| compound | symmetry | system | functional | remark | result |
|---|---|---|---|---|---|
| otherwise clean Ge(001)-2×1 | - | reaction AsHC(CH3)3* → AsH* + H* + CH2C(CH3)2(g) (β-hydride elimination; the group's β H atom goes to a surface Ge atom that is two bonds from its site) at the two atoms of one dimer (Ge-AsHC(CH3)3 and Ge-H), 2.56 nm² cell | r²SCAN+rVV10 | not checked against measurements; a lower path may exist | barrier height 2.32 eV; reverse activation energy from the adsorbed products 1.41 eV |
| alpha-gallium mononitride | - | Be-on-Ga substitution paired with a N vacancy (BeGa–VN), 0 charge state, C_3v configuration | HSE06 at r²SCAN's lattice | - | mean separation of the defect's beryllium atom from 3 neighbouring nitrogen atoms 1.713 Å |
| Si on S's site in free-standing monolayer GaS | - | - | HSE06 hybrid DFT | such sites, shapes and spins missed their lab check | total spin magnetization for charge state 0 0.0 Bohr magnetons; shortest Si–S bond length, charge state 0 2.29 Å; QB(Si) at q = 0 0.18 e; total spin magnetization for charge state -1 1 Bohr magnetons; shortest Si–Ga bond length, charge state -1 2.35 Å; QB(Si) at q = -1 -0.20 e |
| H3PO4-mediated Si–O bond scission in the SiO2 model cluster Si(OH)3-OSi(OSiH3)3 in water | - | extra explicit waters: 3, etchant: 1 M, mechanism: associative | ωB97M-V/C-PCM//B3LYP-D4 | this method missed its lab check; the change with temperature is unreliable | log10 k (Eyring, per bond, k in s⁻¹, 80 °C, 1 M etchant) 1.8; log10 k (Eyring, per bond, k in s⁻¹, 160 °C, 1 M etchant) 1.6 |
| Mo2C | Pbcn | F migration by the interstitial mechanism, in the fastest direction, along [001], under 1 bar of F2, as if the solution stayed dilute and no compound formed | r²SCAN+rVV10 + harmonic transition-state theory on rescaled r²SCAN geometries and vibrations | not checked against measurements | log10 permeability in atoms/(m·s) at 100 °C 7.8; log10 permeability in atoms/(m·s) at 400 °C 12.2; log10 permeability in atoms/(m·s) at 800 °C 14.3 |
| (001)-oriented polar orthorhombic ZrO2 (space group Pca2_1) between short-circuited (110)-oriented molybdenum electrodes | - | 8 cation planes thick, bcc Mo strained to fit the film, abrupt single-domain model, polarization counted from cubic fluorite, with 1 O added for each outermost cation at its top interface | TASK on r²SCAN+rVV10 geometries | not checked against measurements; such voltages were far off in lab checks, mostly with the wrong sign | built-in potential difference at zero D field (electron SBH, top minus bottom) 0.23 V |
| lead adatom on rhodium (100) | - | - | r²SCAN+rVV10 | the program warned about an electronic state | nearest-neighbor Rh distance at the lowest-energy site 2.78 Å; had at the global-minimum site (zero at the clean surface's outermost atom) 2.03 Å; Bader charge at the preferred adsorption site 0.47 e; magnitude of the adatom's Hirshfeld magnetic moment (spin only) at the lowest-energy site 0.00 Bohr magnetons |
| tantalum disilicide | No. 180 | O at an interstitial site (O_i), additional low-energy O_i geometry, neighbours Si ×2 and Ta ×2, nearest pristine-lattice Si site at 1.40 Å | r2SCAN meta-GGA | rough, from a coarse k-mesh | trace of the relaxation volume tensor 10.8 Å³ |